[PET-MAD-S 1.6 (machine-learned potential)] In2Ga2AlP5 (indium gallium aluminum phosphide) in R3m: formation energy = -0.47 eV per atom
[DFT-LDA] Sn4Se3Te in R-3m (remark: doubtful: it includes the strain energy of another functional's geometry): formation energy = -0.43 eV per atom
[PET-OMAD-S (machine-learned potential)] TaTi2AlB8 (tantalum titanium aluminum boride) in P6/mmm: formation energy = -0.76 eV per atom
[SOGGA] CdMgZn3S2Te3 in Cm: formation energy = -0.59 eV per atom
[r²SCAN] ZrTiSe4 in C2/m (remark: doubtful: it includes the strain energy of another functional's geometry): formation energy = -1.42 eV per atom
[HSE] ordered Si0.5Ge0.25Sn0.25 in Cm: formation energy = 0.20 eV per atom
[vdW-DF-cx] KZrO3 in C2/m: formation energy = -2.76 eV per atom
[r²SCAN+D3(BJ)] Mg2Y2Cu2As3P in Cm: formation energy = -1.01 eV per atom
[MS2] CaAgSiGe2 in I4mm (remark: doubtful: it includes the strain energy of another functional's geometry): formation energy = -0.18 eV per atom
[AM05] Ti3Ge4Si2 in C222: formation energy = -0.57 eV per atom
[r²SCAN] Ni-Zn-Al compound NiZnAl in Pmmm: formation energy = -0.33 eV per atom
[HSE] La-Au-In compound LaAu4In2 in I4/mmm (remark: doubtful: it includes the strain energy of another functional's geometry): formation energy = -0.56 eV per atom
[GGA-PBEsol] Cd5S2Se2Te in R3m: formation energy = -0.54 eV per atom
[MS2] Cu2MgSiSe2Te2 in Fmm2 (remark: doubtful: it includes the strain energy of another functional's geometry): formation energy = -0.36 eV per atom
[r²SCAN] Cd-Co-Sn compound Cd2CoSn in P63/mmc: formation energy = 0.16 eV per atom
[r²SCAN+SOC] Ti-Au compound TiAu3 in I4/mmm: formation energy = -0.34 eV per atom
[SevenNet-l3i5 (machine-learned potential)] BaScSn in P4/nmm (remark: doubtful: it relaxed to a cell whose proportions differ from the given one's by over 8%): formation energy = -0.62 eV per atom
[DFT-LDA] CsCu3SSe in P3m1: formation energy = -0.46 eV per atom
[MACE-MPA-0 (machine-learned potential)] ordered AuBr1.5Cl0.5 in Pm (remark: doubtful: it includes the strain energy of another functional's geometry): formation energy = -0.27 eV per atom
[GGA-PBEsol] La-Pt-Au-Zn compound La2PtAuZn4 in Amm2: formation energy = -0.60 eV per atom
[DFT-LDA] Sr2Mg2HfScPt4 in C222: formation energy = -0.86 eV per atom
[GGA-PBEsol] SnGe4C7 in P3m1: formation energy = 0.74 eV per atom
[r²SCAN+SOC] ordered Ba2.5Sr0.5Zn in I4/mmm: formation energy = -0.09 eV per atom
[HSE] PbBeZn2S4 (lead beryllium zinc sulfide) in P3m1: formation energy = -0.76 eV per atom